Calculated properties

1. tetragonal Rh₄CuZnGa₂ in P4/mmm, Pt replacing Cu (PtCu), 1-in-4 replacement: DFT-PBEsol substitution energy 0.57 eV
2. tetragonal Y₂Rh₅As₂ in P4/mmm, Ag replacing Rh (AgRh) (14-fold site), 1-in-20 replacement: N12 substitution energy 0.18 eV
3. GaAs in P42/mnm, Ge substituting for As, 1 in 16: PBEsol+D3(BJ) (remark: doubtful: it includes the strain energy of another functional's geometry) substitution energy 1.10 eV
4. Ba2MgZn3Si4 in P-4m2, La substituting for Ba, 1 in 8: WC (remark: doubtful: it includes the strain energy of another functional's geometry) substitution energy -0.51 eV
5. tetragonal MnAu₄Al₂ in I4/mmm, Mg replacing Mn (MgMn), 1-in-4 replacement: DFT (LDA) (remark: doubtful: it includes the strain energy of another functional's geometry) substitution energy -1.08 eV
6. A15 Ta₃Sn, As replacing Sn (AsSn), 1-in-8 replacement: DFT (LDA) (remark: doubtful: it includes the strain energy of another functional's geometry) substitution energy -0.50 eV
7. hexagonal LaZnSi in P6̄m2, Ag replacing Zn (AgZn), 1-in-8 replacement: hybrid DFT (HSE06) substitution energy 0.48 eV
8. monoclinic MgPd₇Sb₂As₂ in C2/m, Pb replacing As (PbAs), 1-in-8 replacement: PET-OMAD-S (machine-learned potential) substitution energy 0.72 eV
9. tetragonal Sr₂MgIn₃Al₄ in P4̄m2, Cd replacing Al (CdAl) (site 1 of 3), 1-in-16 replacement: r²SCAN+rVV10 substitution energy -0.25 eV
10. TaNb2WCo8 in P3m1, Hf substituting for Nb (next to 12 Co, 1 Nb and 3 W), 1 in 6: MACE-MPA-0 (machine-learned potential) substitution energy -0.52 eV
11. tetragonal Sc₅AgS₈ in I4̄m2, Se replacing S (SeS) (next to 4 Sc), 1-in-16 replacement: MACE-MPA-0 (machine-learned potential) substitution energy 0.34 eV
12. monoclinic Sn₂GeSi₁₁ in Cm, Pb replacing Sn (PbSn) (site 1 of 2), 1-in-6 replacement: hybrid DFT (HSE06) (remark: doubtful: it includes the strain energy of another functional's geometry) substitution energy 0.78 eV
13. orthorhombic Cu₃SbS₄ in Pmn2₁, Bi replacing Sb (BiSb), 1-in-4 replacement: hybrid DFT (HSE06) (remark: doubtful: it includes the strain energy of another functional's geometry) substitution energy 1.42 eV
14. CsKSb3 in Fmmm, #69, Rb incorporated on the K sublattice, 1 in 6: DFT (r2SCAN) substitution energy -0.05 eV
15. tetragonal Cs₃CdBr₅ in I4/mcm, Ga replacing Cd (GaCd), 1-in-4 replacement: PBEsol+D3(BJ) (remark: doubtful: it includes the strain energy of another functional's geometry) substitution energy 1.01 eV
16. tetragonal Ti₄Fe₃Pd in P4/mmm, Al replacing Fe (AlFe) (site 1 of 3), 1-in-12 replacement: MACE-MPA-0 (machine-learned potential) substitution energy 0.36 eV